Simulation summary

Calculations on N on O's site in amorphous In-Zn oxide (In:Zn = 2:1) (mean over sites) with HSE06 hybrid DFT (remark: a learned potential made the glass; not checked against measurements, and a related check on crystals missed; a single hole may be bound too weakly) yield an effective correlation energy U of -0.29 eV. Calculations on the 8-formula-unit CaTiO₃ perovskite supercell with 1 Si substituted for Ti (space group P1̄, zero stress) with DD-PBE0 on r2SCAN+rVV10 geometries (remark: not checked against measurements) yield a theoretical band gap of 3.87 eV. With LAK, we obtain for BaNb7O9 (space group P4/mmm) (r2SCAN structure) a ballistic conductance per area (across the (001) plane) of 0.112 ×10¹⁵ S/m², a ballistic conductance per area (across the (100) plane) of 0.318 ×10¹⁵ S/m², a ballistic conductance per area (across the (110) plane) of 0.304 ×10¹⁵ S/m², a ballistic conductance per area (across the (101) plane) of 0.303 ×10¹⁵ S/m² and a ballistic conductance per area (across the (111) plane) of 0.298 ×10¹⁵ S/m². Calculations on SiH₂CH₃ adsorbed on the Cu(111) surface with rev-vdW-DF2 yield a net Bader charge on the adsorbate of 0.05 e, a work function change on adsorption (one adsorbate per 0.9 nm²) of -0.62 eV and a highest harmonic wavenumber of the adsorbate of 3034 cm-1. Calculations on the gas-phase reaction Hf(iPr)Cl3 → HfCl3 + iPr with PBE0-D3(BJ) yield a Hf-C distance to the leaving ligand in the reactant of 2.167 Å, a total Wiberg-Mayer bond order to the leaving ligand of 0.88, a relaxed force constant of the bond that breaks of 209 N/m, a Bader charge on the leaving ligand in the reactant of -0.45 e and an electronic dissociation energy to unrelaxed fragments of 333 kJ/mol. Calculations on H₂O₂ + Si₂H₆ → H₂O + SiH₃(OSiH₃) (in water) (1 mol dm⁻³ in pure water, undissociated forms, no explicit solvent) with DLPNO-CCSD(T)/CBS//B3LYP-D4 plus ωB97M-V/SMD solvation (remark: checked against only a few measurements) yield a Gibbs energy of reaction at 25 °C of -512.1 kJ/mol. Calculations on the band of the rock of NH2 bonded to Al (mixed with the wag of NH2 bonded to Al; the lower in wavenumber of 2 such; 4 modes per cell) at the reacting site after the step N-H* + HfCl4 → N-HfCl3* + HCl on AlN(10-10), with one NH2 on each top Al and one H on each top N (0.9 nm² cell) with r2SCAN+rVV10 (remark: not checked against measurements; noisy force constants; the product may have lower forms; less sure, as it couples to atoms that were held) yield an infrared intensity (per cell, field normal to the surface) of 1.9 km/mol. Calculations on an adlayer of CH3C on Si-terminated tetragonal MoSi2(112) (1.24 nm² cell) with rev-vdW-DF2 (remark: the surface itself rearranges; lies above a mixture of thinner and denser layers in rev-vdW-DF2) yield a work function (8.1 per nm²) of 3.85 eV and a mean Bader charge per adsorbate (8.1 per nm²) of -1.72 e. With HSE06 hybrid DFT, we obtain for an interstitial N2 molecule in amorphous Ga-Zn oxide (Ga:Zn = 2:1) (at a site beside a void where it rests at charge 0 as an N2 molecule, with N bonded to no metal, and N bonded to no metal, Fermi level at the conduction band minimum, against N2 gas) (remark: a learned potential made the glass; not checked against measurements; without dispersion; one site in one model) a formation energy (charge 0) of 0.60 eV. Calculations on the aqueous oxidation of the Si-Si bond of Si(SiH3)F2-SiH3 (a cluster model of silicon) by peracetic acid with HF (1 mol dm⁻³ preassociated etchant, 3 further water molecules treated explicitly, oxidation in more than one elementary step) with ωB97M-V/C-PCM//B3LYP-D4 (remark: this method missed its lab check; the change with temperature is unreliable) yield a log10 of the Eyring rate per bond in s⁻¹ (80 °C, 1 mol/L of preassociated etchant) of 1.2. With transition-state theory on RPBE with r2SCAN+rVV10's prefactor, we obtain for a single Cu adatom on W(110) with Ge in a quarter of its top layer (remark: not checked against measurements; the added element's arrangement is assumed) a rate per path of hopping in the easiest direction (25 °C) of 260 s⁻¹, a rate per path of hopping in the easiest direction (100 °C) of 25000 s⁻¹, a rate per path of hopping in the easiest direction (250 °C) of 4.5e+06 s⁻¹ and a rate per path of hopping in the easiest direction (400 °C) of 8e+07 s⁻¹. Calculations on C15 ZrMo2 (space group Fd-3m) with r2SCAN+SOC (remark: not checked against measurements) yield a ballistic conductance per area (across the (001) plane) of 0.620 ×10¹⁵ S/m², a ballistic conductance per area (across the (110) plane) of 0.627 ×10¹⁵ S/m², a ballistic conductance per area (across the (111) plane) of 0.610 ×10¹⁵ S/m² and a ballistic conductance per area (mean over all planes) of 0.624 ×10¹⁵ S/m². With transition-state theory on HSE06-D3(BJ)//r2SCAN+rVV10, we obtain for the reaction [C2H3O2]* + Ru(acac)2(CO)2 → [C2H3O2]Ru(acac)2(CO)* + CO (Ru(acac)2(CO)2 = bis(acetylacetonato)dicarbonylruthenium) at a full inhibitor layer of acetic acid (bound by AcOH + OH* → C2H3O2* + H2O; 3.4 per nm²) on a-SiO₂ with an OH site density of 4.1 sites/nm² (A = 1.45 nm², P = 10 Pa) (remark: not checked against measurements; an unconfirmed saddle; crowded by its periodic images; one patch of a glass that a learned potential made; the separated products may be too high; the slab has a lower form; with estimated vibrations) a log10 of the net rate per site in s⁻¹, ignoring competing reactions (150 °C) of -19.1, a log10 of the net rate per site in s⁻¹, ignoring competing reactions (250 °C) of -16.2 and a log10 of the net rate per site in s⁻¹, ignoring competing reactions (350 °C) of -14.3. Calculations on a H interstitial in Ta₂C (space group P3̄m1) (another low-energy site, H with 6 Ta and 2 C neighbors, 2.17 Å from the nearest ideal Ta lattice position) with r2SCAN meta-GGA yield a shortest H-Ta distance of 2.19 Å and a shortest H-C distance of 2.50 Å. With HSE06 hybrid DFT, we obtain for La_Hf in TiN(111)/o-Hf₀.₅Zr₀.₅O₂/TiN(111) (O excess of 5.6 nm⁻²) (interface 1, 2.8 Å from the electrode's outer plane, site bound to 7 O, 6.3×10¹³ /cm²) (remark: one site in one model; run without spin) a number of Bader electrons that the electrode gains from the defect of -0.42 and a Bader charge of the La atom of 2.04 e. With GGA-PBEsol, we obtain for wz-GaN with Sc on 25% of all cation sites, ordered into alternate cation layers along c (stress-free Ga₃₆Sc₁₂N₄₈ supercell, lowest-barrier unconstrained polarization reversal pathway found in 48 f.u.) (remark: not checked against measurements) a switching barrier of 87.4 meV per formula unit.